Computed values

Q: What does DFT (r2SCAN) give for LaRuSi (P4/nmm)?
A: The La-site V$_{zz}$ is -4.88 ×10²¹ V/m², the La quadrupolar asymmetry parameter η$_Q$ is 0.00, the absolute value of eQV_zz/h at the lanthanum nucleus is 24.3 MHz, the highest La NQR frequency is 5.21 MHz, the Ru-site V$_{zz}$ is 4.47 ×10²¹ V/m² and the Ru quadrupolar asymmetry parameter η$_Q$ is 0.00.

Q: What does DFT (r2SCAN) give for triclinic InMo$_6$Se$_4$S$_4$ (P1, triclinic)?
A: The In-site V$_{zz}$ is -10.2 ×10²¹ V/m², the In quadrupolar asymmetry parameter η$_Q$ is 0.15, the absolute value of eQV_zz/h at the indium nucleus is 190 MHz and the highest In NQR frequency is 31.6 MHz.

Q: What does DFT (r2SCAN) give for monoclinic intermetallic Mg$_{12}$Pd$_5$Ga$_2$ (C2/m, monoclinic)?
A: The Ga-site V$_{zz}$ is -4.76 ×10²¹ V/m², the Ga quadrupolar asymmetry parameter η$_Q$ is 0.22, the absolute value of eQV_zz/h at the gallium nucleus is 19.7 MHz and the highest Ga NQR frequency is 9.92 MHz.

Q: What does DFT (r2SCAN) give for tetragonal intermetallic MoCu$_5$ (P4/mmm, tetragonal)?
A: The Mo-site V$_{zz}$ is -2.55 ×10²¹ V/m², the Mo quadrupolar asymmetry parameter η$_Q$ is 0.00, the absolute value of eQV_zz/h at the molybdenum nucleus is 1.36 MHz and the highest Mo NQR frequency is 0.407 MHz.

Q: What does DFT (r2SCAN) give for SrRhSbO6 (P312)?
A: The Sb-site V$_{zz}$ is 4.96 ×10²¹ V/m², the Sb quadrupolar asymmetry parameter η$_Q$ is 0.00, the absolute value of eQV_zz/h at the antimony nucleus is 65.1 MHz, the highest Sb NQR frequency is 19.5 MHz, the O-site V$_{zz}$ is 7.45 ×10²¹ V/m² and the O quadrupolar asymmetry parameter η$_Q$ is 0.93.

Task: estimate the r²SCAN+rVV10 result for trigonal Cs$_2$CeScSe$_4$ (cesium cerium scandium selenide) (P$\bar{3}$m1, trigonal).
Answer: Cs-site V$_{zz}$ -15.5 ×10²¹ V/m², Cs quadrupolar asymmetry parameter η$_Q$ 0.00, absolute value of eQV_zz/h at the cesium nucleus 1.28 MHz, highest Cs NQR frequency 0.275 MHz, Sc-site V$_{zz}$ 1.22 ×10²¹ V/m² and Sc quadrupolar asymmetry parameter η$_Q$ 0.00

Q: What does DFT (r2SCAN) give for BaAl5 (P6/mmm)?
A: The Ba-site V$_{zz}$ is 3.35 ×10²¹ V/m², the Ba quadrupolar asymmetry parameter η$_Q$ is 0.00, the absolute value of eQV_zz/h at the barium nucleus is 19.1 MHz and the highest Ba NQR frequency is 9.57 MHz.

Task: estimate the DFT (r2SCAN) result for orthorhombic intermetallic Ti$_3$V$_2$Ga$_3$ (Immm, orthorhombic).
Answer: V-site V$_{zz}$ 2.26 ×10²¹ V/m², V quadrupolar asymmetry parameter η$_Q$ 0.91, absolute value of eQV_zz/h at the vanadium nucleus 2.84 MHz and highest V NQR frequency 0.555 MHz

Task: estimate the r²SCAN+rVV10 result for rhombohedral ScCl$_3$ (scandium chloride) (R$\bar{3}$, rhombohedral).
Answer: Sc-site V$_{zz}$ 0.174 ×10²¹ V/m², Sc quadrupolar asymmetry parameter η$_Q$ 0.00, absolute value of eQV_zz/h at the scandium nucleus 0.927 MHz, highest Sc NQR frequency 0.199 MHz, Cl-site V$_{zz}$ -5.43 ×10²¹ V/m² and Cl quadrupolar asymmetry parameter η$_Q$ 0.35

Task: estimate the DFT (r2SCAN) result for Y3ScIr4 (P4/mmm).
Answer: Sc-site V$_{zz}$ -0.21 ×10²¹ V/m², Sc quadrupolar asymmetry parameter η$_Q$ 0.00, absolute value of eQV_zz/h at the scandium nucleus 1.10 MHz and highest Sc NQR frequency 0.235 MHz

Q: What does r²SCAN+rVV10 give for AgPd2Te4 (P2/m)?
A: The Ag-site V$_{zz}$ is -5.16 ×10²¹ V/m² and the Ag quadrupolar asymmetry parameter η$_Q$ is 0.05.

Q: What does DFT (r2SCAN) give for Fe2CoPt4Cu (P4mm)?
A: The Co-site V$_{zz}$ is -6.27 ×10²¹ V/m², the Co quadrupolar asymmetry parameter η$_Q$ is 0.00, the absolute value of eQV_zz/h at the cobalt nucleus is 63.7 MHz, the highest Co NQR frequency is 13.6 MHz, the Cu-site V$_{zz}$ is -0.17 ×10²¹ V/m² and the Cu quadrupolar asymmetry parameter η$_Q$ is 0.00.

Q: What does r²SCAN+rVV10 give for monoclinic La$_6$BiP$_2$Se$_3$ (C2/m, monoclinic)?
A: The Bi-site V$_{zz}$ is 3.83 ×10²¹ V/m², the Bi quadrupolar asymmetry parameter η$_Q$ is 0.83, the absolute value of eQV_zz/h at the bismuth nucleus is 39.1 MHz, the highest Bi NQR frequency is 6.14 MHz, the P-site V$_{zz}$ is 0.48 ×10²¹ V/m² and the P quadrupolar asymmetry parameter η$_Q$ is 0.41.

Task: estimate the DFT (r2SCAN) result for hexagonal CaRh$_6$Ge$_3$Si (P$\bar{6}$m2, hexagonal).
Answer: Ca-site V$_{zz}$ -1.18 ×10²¹ V/m², Ca quadrupolar asymmetry parameter η$_Q$ 0.00, absolute value of eQV_zz/h at the calcium nucleus 1.16 MHz, highest Ca NQR frequency 0.249 MHz, Ge-site V$_{zz}$ 8.29 ×10²¹ V/m² and Ge quadrupolar asymmetry parameter η$_Q$ 0.42

Task: estimate the DFT (r2SCAN) result for tetragonal YAsS (I4/mmm, tetragonal).
Answer: Y-site V$_{zz}$ 2.15 ×10²¹ V/m², Y quadrupolar asymmetry parameter η$_Q$ 0.00, As-site V$_{zz}$ -31.4 ×10²¹ V/m², As quadrupolar asymmetry parameter η$_Q$ 0.11, absolute value of eQV_zz/h at the arsenic nucleus 236 MHz and highest As NQR frequency 118 MHz

Q: What does r²SCAN+rVV10 give for trigonal CsAgTcCl$_6$ (cesium silver technetium chloride) (P$\bar{3}$1c, trigonal)?
A: The Cs-site V$_{zz}$ is -5.95 ×10²¹ V/m², the Cs quadrupolar asymmetry parameter η$_Q$ is 0.00, the absolute value of eQV_zz/h at the cesium nucleus is 0.494 MHz, the highest Cs NQR frequency is 0.106 MHz, the Ag-site V$_{zz}$ is 2.62 ×10²¹ V/m² and the Ag quadrupolar asymmetry parameter η$_Q$ is 0.00.